C₁₀H₁₁Cl₄GaN₂ (space group Cmc2₁) by HSE → calculated min. direct gap 4.69 eV, bandgap calculated with spin–orbit coupling (SOC) 4.63 eV